transition-state theory on rev-vdW-DF2//r²SCAN+rVV10 (no better than guessing on published processes) run on bare W(110) surface versus an amorphous Si3N4 surface with 4.3 NH2 per nm² and 4.3 NH per nm², initial uptake of tetrakis(dimethylamido)hafnium after the inhibitor trimethoxy(propyl)silane (100 Pa; a full layer wherever it stays), 10 Pa precursor partial pressure (remark: this method missed its lab check on sticking probabilities; first steps on ideal surfaces, not a film's selectivity; one patch of a glass that a learned potential made; the slab has a lower form; this approach missed its lab check on selectivity) finished: log10(R_W(110)/R_Si3N4) for uptake at 150 °C = -15.3